Calculated properties

Crystal; System; Method; Remark; Result
amorphous Al2O3 bearing 7.2 OH groups per square nanometer; C atom (bonded to 2 H and 2 C) of intact adsorbed Si(nPr)Cl3, at a coverage of 0.90/nm²; r2SCAN on r2SCAN+rVV10 geometries; "one small patch, and a learned potential made the glass; the surface is metastable, as it has a lower form; at best metastable, as a reacted form is lower; a bond of the surface opens"; "Bader charge of C (ground state) 0.01 e; Bader charge of C (with the core hole, counting its charge) -1.07 e; adsorbate's gain of Bader electrons with the core hole (which overstates the charge transfer) 0.07"
clean Ru(0001) surface; "C atom (in CH3; bonded to 3 H, and to 3 Ru of the surface) of reacted SiMe3F (split into C2H6FSi (on Ru) and CH3 (on Ru)), at a coverage of 0.99/nm²"; r2SCAN on r2SCAN+rVV10 geometries; other products may be lower; "Bader charge of C (ground state) -0.40 e; Bader charge of C (with the core hole, counting its charge) -1.10 e; adsorbate's gain of Bader electrons with the core hole (which overstates the charge transfer) 0.77"
bare CoSi2(111), ending in a Si-Co-Si trilayer; "C atom (in C4H10AlO; bonded to 3 H and C; one of 2 alike) of reacted AlMe2(OiPr) (split into C4H10AlO (on Co and Si) and CH3 (on Si)), coverage 0.91 per nm²"; r2SCAN on r2SCAN+rVV10 geometries; "other products may be lower; the hole is probably overscreened in this small cell"; "Bader charge of C (with the core hole, counting its charge) -1.10 e; adsorbate's gain of Bader electrons with the core hole (which overstates the charge transfer) 0.39"
TaN(100) (cubic, clean, distorted); "C atom (in C3H5O2; bonded to 2 O and C) of reacted EtCOOH (split into C3H5O2 (on Ta) and H (on Ta)), at a coverage of 0.65/nm²"; r2SCAN on r2SCAN+rVV10 geometries; "the thin slab distorts; the surface is metastable, as it has a lower form; other products may be lower"; "Bader charge of C (ground state) 1.61 e; Bader charge of C (with the core hole, counting its charge) 0.37 e; adsorbate's gain of Bader electrons with the core hole (which overstates the charge transfer) 1.01"
O-covered Mo(110) (0.50 ML, threefold sites, 2×1); "C atom (bonded to 3 H and N; one of 8 alike) of intact adsorbed Hf(NMe2)4, at a coverage of 0.89/nm²"; r2SCAN on r2SCAN+rVV10 geometries; "partly dissociated, with a bond stretched by over 18%; at best metastable, as a reacted form is lower"; "Bader charge of C (ground state) 0.39 e; range of the initial-state C 1s shifts over the like atoms (highest less lowest) 0.54 eV"
clean Ir(111) surface; "C atom (in C2H6N; bonded to 3 H and N; one of 2 alike) of reacted Sn(NMe2)4 (split into C6H18N3Sn (on Ir) and C2H6N (on Ir)), at a coverage of 0.98/nm²"; r2SCAN on r2SCAN+rVV10 geometries; other products may be lower; "Bader charge of C (ground state) 0.34 e; Bader charge of C (with the core hole, counting its charge) -0.74 e; adsorbate's gain of Bader electrons with the core hole (which overstates the charge transfer) 0.69"
clean TiN(100); "C atom (in C3H7Cl2Si; bonded to 2 H and 2 C) of reacted Si(nPr)Cl3 (split into C3H7Cl2Si (on Ti) and Cl (on Ti)), at a coverage of 0.86/nm²"; r2SCAN on r2SCAN+rVV10 geometries; "other products may be lower; the hole is probably overscreened in this small cell; a charge-transfer final state, so the main line may lie higher"; "Bader charge of C (with the core hole, counting its charge) -1.05 e; adsorbate's gain of Bader electrons with the core hole (which overstates the charge transfer) 0.45"
bare Si(100) p(2×2) surface with tilted dimers; "C atom (bonded to 3 H and C; one of 2 alike) of intact adsorbed AlMe2(OiPr), at a coverage of 0.85/nm²"; r2SCAN on r2SCAN+rVV10 geometries; at best metastable, as a reacted form is lower; "Bader charge of C (ground state) 0.00 e; Bader charge of C (with the core hole, counting its charge) -1.13 e; adsorbate's gain of Bader electrons with the core hole (which overstates the charge transfer) 0.13"
amorphous SiO2 with 4.1 Si-CH3 groups/nm²; "C atom (in C11H20O2; bonded to 4 C; one of 2 alike) of reacted 2,2,6,6-tetramethyl-3,5-heptanedione (enol) (turned into C12H23O2 (with CH3 from the slab, on Si)), at a coverage of 0.34/nm²"; r2SCAN on r2SCAN+rVV10 geometries; "one small patch, and a learned potential made the glass; other products may be lower"; "Bader charge of C (ground state) 0.08 e; Bader charge of C (with the core hole, counting its charge) -1.01 e; adsorbate's gain of Bader electrons with the core hole (which overstates the charge transfer) 0.11; range of the initial-state C 1s shifts over the like atoms (highest less lowest) 0.23 eV"
clean Cu(111) surface; "C atom (bonded to H, N and 2 C; one of 2 alike) of intact adsorbed SiH3(NiPr2), at a coverage of 1.14/nm²"; r2SCAN on r2SCAN+rVV10 geometries; at best metastable, as a reacted form is lower; Bader charge of C (ground state) 0.41 e
4H-silicon carbide; N_i-O_i complex, 4H phase, q = -1, C lattice site with 4 C–Si distances of 1.88–1.90 Å; r²SCAN; -; "Bader charge of C (one atom 0.9 Å from the defect's centre) -0.45 e; Bader charge of Si (one atom 1.4 Å from the defect's centre) 2.87 e; Bader charge of Si (one atom 2.3 Å from the defect's centre) 2.73 e; Bader charge of Si (one atom 2.4 Å from the defect's centre) 2.74 e; Bader charge of C (mean over 2 atoms 2.5 Å from the defect's centre) -2.71 e; Bader charge of Si (one atom 2.7 Å from the defect's centre) 2.84 e"
clean monoclinic HfO2(-111) surface; "C atom (in C5H7O2; bonded to O and 2 C; one of 2 alike) of reacted acetylacetone (enol) (split into C5H7O2 (on Hf) and H (on O)), at a coverage of 0.76/nm²"; r2SCAN on r2SCAN+rVV10 geometries; "other products may be lower; less sure, as electrons probably drifted into a level that the hole pulls down"; "Bader charge of C (with the core hole, counting its charge) -0.36 e; adsorbate's gain of Bader electrons with the core hole (which overstates the charge transfer) 0.19"
gaseous diethyl sulfide (Et2S); "C atom (bonded to 3 H and C; one of 2 alike), free molecule"; r2SCAN on r2SCAN+rVV10 geometries; -; "Bader charge of C (ground state) 0.13 e; Bader charge of C (with the core hole, counting its charge) -1.09 e"
clean Co(0001) surface; "C atom (in CO; bonded to O, and to 3 Co of the surface) of reacted Mo(CO)6 (split into C5MoO5 (on Co) and CO (on Co)), at a coverage of 1.19/nm²"; r2SCAN on r2SCAN+rVV10 geometries; other products may be lower; "Bader charge of C (ground state) 0.60 e; Bader charge of C (with the core hole, counting its charge) -0.07 e; local spin moment of C (ground state) -0.04 μB; local spin moment of C (with the core hole) -0.13 μB; adsorbate's gain of Bader electrons with the core hole (which overstates the charge transfer) 1.13"
gaseous 2-dimethylaminoethanol (Hdmae); "C atom (bonded to 3 H and N; one of 2 alike), free molecule"; r2SCAN on r2SCAN+rVV10 geometries; -; "Bader charge of C (ground state) 0.34 e; Bader charge of C (with the core hole, counting its charge) -0.75 e"
gaseous acetic acid (AcOH); C atom (bonded to 3 H and C), free molecule; r2SCAN on r2SCAN+rVV10 geometries; -; "Bader charge of C (ground state) 0.04 e; Bader charge of C (with the core hole, counting its charge) -1.10 e"